Calculated properties

An O atom (bonded to 1 Ga and 3 Zn at 1.86 to 1.99 Å) in Ga-Zn-O in the amorphous phase (Ga:Zn at. ratio 1:2) (undefected host, quenched structure no. 1) was studied in LAK on r2SCAN geometries (remark: such values missed their lab check; a learned potential made the glass; the sign means little, as η is near 1), where its ¹⁷O QCC (C_Q) equals -2.29 MHz.

a heterostructure of monolayer PtS₂ on polar monolayer CuInP₂S₆ (√3×√3 overlayer rotated by 30° on a 1×1 polar layer strained to match it, the polar layer's out-of-plane polarization pointing away from PtS₂, which sits on the face lacking Cu) was studied in rev-vdW-DF2 (remark: not checked against measurements), where its energy of the valence band top measured from the vacuum level above equals -6.431 eV and its conduction band edge Ec relative to the vacuum level on the upper side equals -5.091 eV.

Within DFT-PBEsol, interstitial B at the coincidence interface of C54 TiSi2(001) with bcc Ta(110) (one solute atom every 1.18 nm², tantalum strained 1.6% and 0.2% to fit a 6:15 ratio of surface cells at 10.7° rotation, in the setting with a shortest and c longest) (remark: the same calculation in r2SCAN missed its lab check; an idealized interface, with no sites tried inside the Ta; the conductor would break within itself first) is found to have a ΔW_sep per solute atom (Rice-Wang), solute on the Ta fracture surface, negative for embrittlement of 0.24 eV.

Within r2SCAN+rVV10, a surface O atom (bonded to 3 Al, and to Hf of the adsorbate; 1.7 Å below the adsorbate-free surface's top heavy atom) beside intact adsorbed HfBr4 on amorphous Al₂O₃ with 7.2 OH groups/nm² (adsorbed at an areal density of 0.90/nm²) (remark: one small patch, and a learned potential made the glass; the surface is metastable, as it has a lower form; a bond of the surface opens) is found to have a length of the shortest oxygen–aluminum bond of 1.86 Å, a longest O–Al bond length of 1.98 Å and a distance from surface O to the bonded Hf atom of the adsorbate of 2.35 Å.

Within transition-state theory on optB88-vdW//r2SCAN+rVV10, the reaction [C4H9O3P]H* + HfCp2Me2 → [C4H9O3P]Hf(C5H5)2Me* + CH4 (HfCp2Me2 = bis(cyclopentadienyl)dimethylhafnium) at a full inhibitor layer of butylphosphonic acid (bound by BuPO3H2 → PC4H10O3* + ½ H2; 5.4 per nm²), less one molecule per cell, on clean W(110) surface (10 Pa gas pressure, 1.48 nm² cell) (remark: not checked against measurements; its electronic state is in doubt; the reference layer relaxed to a lower form; with estimated vibrations) is found to have a log10 of the net rate per site in s⁻¹ at 150 °C, ignoring competing reactions of -16.2, a log10 of the net rate per site in s⁻¹ at 250 °C, ignoring competing reactions of -13.8 and a log10 of the net rate per site in s⁻¹ at 350 °C, ignoring competing reactions of -12.2.

A pair made of a H interstitial and a H interstitial in hexagonal La₂O₃ (space group #164) (charge -1, spin 1/2, about C2 symmetry, nucleus: La with 7 O at 2.35 to 2.87 Å and 1 H at 2.66 Å, 4.78 Å from the atom with the most spin, mean of 2 alike) was studied in DD-PBE0 on HSE06 geometries (remark: this charge is never the stable one), where its atomic spin population (Voronoi partitioning) equals 0.003 electrons.

The carbon recoil atom in cubic SiC (space group #216) (one 29.7 eV recoil event along [-0.08 -1 -0.75] in a 184-atom cell at 0 K, 4-fold coordinated by Si, launched 33° from the vector to a bonded neighbour, initial line of flight passing 0.5 Å from the C atom 3.0 Å ahead) was studied in r2SCAN molecular dynamics, where its instantaneous KE of the primary recoil (t = 24.18 fs) equals 3.81 eV, its instantaneous KE of the primary recoil (t = 36.8 fs) equals 1.86 eV, its instantaneous KE of the primary recoil (t = 54.89 fs) equals 0.38 eV, its instantaneous KE of the primary recoil (t = 82.52 fs) equals 0.63 eV, its instantaneous KE of the primary recoil (t = 121.45 fs) equals 0.08 eV and its instantaneous KE of the primary recoil (t = 181.05 fs) equals 0.45 eV.

Within HSE06+rVV10 on r2SCAN+rVV10 geometries, one Cr atom on free-standing monolayer 1H-MoS2 with one Mo vacancy (where it lands, in a periodic sheet of 80 atoms) is found to have a HOMO energy relative to the vacuum level on the atom's side of -6.40 eV and an ε_LUMO relative to E_vac on the atom's side of -4.77 eV.

the PH₂⁺ + F + 2e⁻ channel in electron ionization of gaseous PH₂F was studied in CCSD(T)//ωB97X-D3(BJ) (remark: not checked against measurements), where its thermodynamic threshold (T = 0 K) equals 14.50 eV.

The reaction N-H* + Mo(MeCp)(CO)2(NO) → N-Mo(CO)2(NO)* + MeCpH (Mo(MeCp)(CO)2(NO) = dicarbonyl(methylcyclopentadienyl)(nitrosyl)molybdenum) on amorphous Si3N4 with 4.3 NH2 and 4.3 NH per nm² (1.16 nm² cell) was studied in ωB97M-V//r2SCAN+rVV10 (remark: r2SCAN+rVV10 missed its lab check on barriers; its edge-sharing tetrahedra may be unusually reactive; one patch of a glass that a learned potential made; the slab has a lower form), where its energy barrier with respect to the adsorbed state equals 1.83 eV and its ΔE‡ relative to the separated reactants equals 0.86 eV.

Within DFT-PBEsol, an isolated [110] wire in vacuum, 1.31 nm in diameter, of cubic AlCo (space group #221) (48 atoms per unit cell, composition Al₂₄Co₂₄) (remark: not checked against measurements) is found to have an energy per atom relative to the bulk crystal at 0 K of 0.628 eV per atom and an excess energy per unit nominal surface area at 0 K of 2.94 J/m².

rutile-phase TiO₂ containing 2 Sb in place of Ti and 2 N in place of O per 8 formula units (lowest-energy arrangement identified, zero stress, space group Cm (No. 8), axes of the ideal rutile cell with a ≤ b) was studied in DFT-PBEsol (remark: not checked against measurements), where its lattice parameter a equals 4.636 Å, its lattice constant b equals 4.636 Å, its c-axis lattice constant equals 3.015 Å, its unit-cell volume per formula unit (V/Z) equals 32.40 Å3 and its max(abs(α − 90°), abs(β − 90°), abs(γ − 90°)) equals 0.3 deg.

One CH4 molecule in amorphous SiOC (9 at.% C, no H, modeled as Si₄₂C₁₀O₆₄) was studied in transition-state theory on PBE0-D3(BJ) on r2SCAN+rVV10 geometries (remark: not checked against measurements; the glass is a bond-switching model; may hold only below about 10^5 Pa; uncertain by an order of magnitude or more; a real film may be far more permeable), where its lg P at 25 °C (permeability P in mol/(m·s·Pa), dilute permeant, median over 5 cells) equals -35.7.

Within DFT (LDA), zinc-blende-type GaN alloyed with Ca and Si at cation fractions of 8.33% and 8.33%, respectively (fully relaxed, single Ga₄₀Ca₄Si₄N₄₈ SQS) (remark: not checked against measurements) is found to have an energy above the wurtzite phase of -6.6 meV per formula unit.

Within DFT-PBEsol, cubic AlNi (space group #221) (biaxial tension, εxx = εyy, σzz = 0, z ⊥ (111)) is found to have an average biaxial true stress at 0.8% equibiaxial strain of 2.98 GPa, an average biaxial true stress at 2% equibiaxial strain of 7.10 GPa, an average biaxial true stress at 4% equibiaxial strain of 13.0 GPa, an average biaxial true stress at 6% equibiaxial strain of 17.9 GPa and an average biaxial true stress at 8% equibiaxial strain of 21.8 GPa.

Within LAK on r2SCAN geometries, an O atom (of a hydroxyl; neighbours Ga at 1.85 Å (which has 4 O), Zn at 2.00 Å (3 O); H at 0.983 Å; 0.98 Å from the defect) at interstitial H (charge -1; as a hydroxyl; nearest metals Ga at 2.5 Å, Zn at 2.5 Å, Ga at 2.6 Å, In at 3.0 Å and Zn at 3.4 Å) in amorphous In-Ga-Zn oxide (In:Ga:Zn = 1:3:2) (remark: such values missed their lab check; a learned potential made the glass; metals trap two of the electrons, and in HSE06 such forms are almost never as stable as charge +1) is found to have a ¹⁷O QCC (C_Q) of -6.22 MHz and a quadrupolar asymmetry of 0.78.

one Co atom on free-standing monolayer 1H-NbS2 with two S vacancies, one in each face and as close as they can be was studied in rev-vdW-DF2 (remark: the same calculation in r2SCAN+rVV10 missed its lab check), where its adsorption energy at the most stable site, relative to the isolated atom (positive = bound) equals 5.05 eV, its relative energy of the permeation transition state (reference: isolated atom) equals -3.74 eV, its adsorption energy at the most stable site relative to bulk Co, negative if more stable than the bulk equals 0.12 eV, its transition-state energy for passing through the sheet, relative to bulk Co equals 1.43 eV, its energy change from an adatom on the pristine sheet to the most stable site equals -0.45 eV and its energy of the penetration transition state referenced to the adatom on the pristine sheet equals 0.87 eV.

Within PBEsol ΔSCF on r2SCAN geometries, an Al atom (bonded to 4 O at 1.80 to 1.96 Å and 2 Mo at 2.70 to 2.78 Å; 1.6 Å from the defect's centre; 2.4 Å into the amorphous Al2O3 from the electrode's outer plane) at an O vacancy (1.2 Å outside the electrode's outer plane) in a stack of Mo(110)–amorphous Al₂O₃–Mo(110) junction with O added at an areal density of 6.2 nm⁻² (remark: atoms' shifts narrowly missed their lab check; one small model of the interface; the stack has a lower, rebuilt form; the frozen core made Al's shifts 12% off in test molecules) is found to have a ΔBE (Al 2p, same atom, with defect minus without) of -0.61 eV, an initial-state contribution to the Al 2p core-level shift relative to the same atom without the defect of 0.05 eV and a ΔEB^final(Al 2p), screening term only, vs. the same atom without the defect of -0.66 eV.

Zn substituting for Si at the (112)[1-10] symmetric tilt grain boundary in C11b MoSi2 (one solute atom per 0.82 nm²) was studied in DFT-r2SCAN (remark: not checked against measurements), where its segregation energy at the most stable site, relative to a substitutional site in bulk MoSi₂ (negative = favorable segregation) equals -0.26 eV.

rs-AlN with 8.33 cation% Ca and 4.17 cation% V (fully relaxed, single Al₄₂Ca₄V₂N₄₈ SQS) was studied in r2SCAN+rVV10, where its effective number of nearest neighbors of N equals 5.6 and its mean bond length around N equals 2.040 Å.

Within DFT-r2SCAN, W_Ga-H complex near the a-Al₂O₃/a-InGaZnO₄ interface (in the amorphous InGaZnO₄, 2.4 Å away from interface 1) (remark: one site in one model; not checked against measurements) is found to have a hydrogen binding energy (positive when bound, relative to the free atom) for EF at the top of the valence band of amorphous InGaZnO₄ of 4.73 eV, a binding energy of H relative to a free H atom (positive if bound), Fermi level at midgap of amorphous InGaZnO₄ of 3.98 eV and a detachment energy of hydrogen as a free atom when the Fermi level lies at the conduction band edge of amorphous InGaZnO₄ of 3.22 eV.

Within r2SCAN ΔSCF on r2SCAN+rVV10 geometries, (111)-oriented bixbyite Y₂O₃ with a bare surface (remark: its lab check passed, but had no case like this) is found to have an O 1s core-level binding energy of an interior atom about 4 Å below the surface (relative to vacuum, calibrated against one experimental peak) of 533.81 eV.

A Zn atom (bonded to 4 O; 3.47 Å from the defect) at an O vacancy (charge 0; the missing O was bonded to 2 Ga and 1 Zn; nearest metals Zn at 1.6 Å, Ga at 1.8 Å, Ga at 1.8 Å, Zn at 3.2 Å and In at 3.4 Å) in amorphous InGaZnO4 (cooled at 270 K/ps) was studied in DFT-r2SCAN (remark: such values missed their lab check; a learned potential made the glass), where its ⁶⁷Zn NQCC (C_Q) equals 21.4 MHz and its quadrupolar asymmetry equals 0.74.

the reaction CH2C(CH2)CHO* + O* → CH2C(CH2)CO* + OH* on Ru(10-11) was studied in r2SCAN+rVV10//rev-vdW-DF2 (remark: the same calculation in rev-vdW-DF2 missed its lab check), where its ETS − EIS, with the reactants adsorbed separately as the initial state equals 1.64 eV.

Within ωB97M-V//PBE0-D3(BJ), the gas-phase reaction Nb2(CH3O)10 → 2 Nb(CH3O)5 (remark: not checked against measurements) is found to have a heat of dissociation at 298 K of 149.2 kJ/mol.

Within LAK on r2SCAN geometries, a Ga atom (bonded to 5 O and 1 H; to 6 O without the defect; 1.98 Å from the defect) at an O vacancy holding one H (charge -1; as H on metal; the missing O was bonded to 3 In and 1 Ga; nearest metals Ga at 2.0 Å, In at 2.3 Å, In at 2.3 Å, In at 2.8 Å and Zn at 3.5 Å) in a-In–Ga–Zn–O with cation ratio In:Ga:Zn = 3:2:1 (remark: such values missed their lab check; a learned potential made the glass; it may ionize in a larger cell; metals trap two of the electrons, and in HSE06 such forms are almost never as stable as charge +1; includes a lasting rearrangement of the glass; the sign means little, as η is near 1) is found to have a C_Q(⁷¹Ga) of -11.9 MHz.

the gas-phase dissociative ionization e⁻ + CoCp(C2H4)2 → Co(C2H4)2⁺ + Cp + 2 e⁻ was studied in B2GP-PLYP-D3(BJ)//ωB97X-D3(BJ) (remark: not checked against measurements), where its thermodynamic threshold (T = 0 K) equals 9.83 eV.

The reaction Si2H6(g) + H* → Si2H5* + H2(g) (exchange with a surface group; the molecule's Si atom gives one of its own H atoms to the leaving group, and takes the surface's) at a surface Ge atom on H-covered Ge(111) (1.25 nm² cell) was studied in RPBE//r2SCAN+rVV10 (remark: not checked against measurements), where its precursor-state adsorption energy before reaction (negative = bound) equals 0.17 eV, its energy of reaction between isolated reactants and isolated products equals -0.03 eV, its pre-desorption reaction energy, from separated reactants to adsorbed products equals -0.02 eV and its desorption energy E_des (gaseous product) equals -0.01 eV.

gaseous TaF3Cl (name: chlorotrifluorotantalum) was studied in r2SCAN-D4//ωB97X-D3(BJ) (remark: not checked against measurements), where its VIE equals 8.58 eV, its AIE equals 7.40 eV, its E(neutral) − E(anion) with both at the neutral equilibrium geometry equals 0.85 eV, its adiabatic EA equals 1.69 eV and its first VDE of the corresponding monoanion equals 2.39 eV.

Within transition-state theory on rev-vdW-DF2//r2SCAN+rVV10, the reaction MoH(C5H5)2* + H2 → MoH2(C5H5)2* + H* (with that H on an atom that held the fragment) on amorphous SiO2 with 4.1 OH per nm², carrying the product of O-H* + MoCp2H2 → O-MoH(C5H5)2* + H2 (1.45 nm² cell, gas at 10 Pa) (remark: not checked against measurements; a by-product's leaving isn't counted; a product has no bond to the surface, and might desorb; an approximate top, which may be no true saddle; one patch of a glass that a learned potential made; other bonds change too; the precursor's own reaction is doubtful; the product can fall back, so it assumes a further step that takes 1 s; the slab has a lower form) is found to have a log10 of the net rate per site in s⁻¹ at 150 °C, ignoring competing reactions of -10.1, a log10 of the net rate per site in s⁻¹ at 250 °C, ignoring competing reactions of -9.5, a log10 of the net rate per site in s⁻¹ at 350 °C, ignoring competing reactions of -9.7 and a log10 of the net rate per site in s⁻¹ at 450 °C, ignoring competing reactions of -9.9.

Within HSE06 on r2SCAN geometries, an O atom (bonded to 4 In; 2.89 Å from the defect) at interstitial H (charge -1; as a hydroxyl; nearest metals In at 2.6 Å, Ga at 2.7 Å, In at 2.7 Å, In at 2.7 Å and In at 2.8 Å) in amorphous In-Ga-Zn oxide (In:Ga:Zn = 10:1:1) (remark: such values missed their lab check; a learned potential made the glass; it may ionize in a larger cell; metals trap two of the electrons, and in HSE06 such forms are almost never as stable as charge +1; the sign means little, as η is near 1) is found to have a ¹⁷O QCC (C_Q) of 2.30 MHz.

tetragonal P42/nmc ZrO₂ with Y and Nb substituting 6.25% and 6.25% of the cations, respectively (Zr₂₈Y₂Nb₂O₆₄ SQS supercell, one configuration, matched to the polar phase's (001) plane at 0% biaxial strain, own lowest-energy orientation) was studied in r2SCAN+rVV10, where its Born effective charge Z* of Y (average) equals 4.03 e, its Born effective charge Z* of Zr (average) equals 5.44 e, its Born effective charge Z* of Nb (average) equals 6.13 e and its Born effective charge Z* of O (average) equals -2.70 e.